r2SCAN run on BiMn7O12 in Cm, V_Mn^{0} (site 3 of 5), 40-atom cell, from the pure elements finished: formation energy = 4.2 eV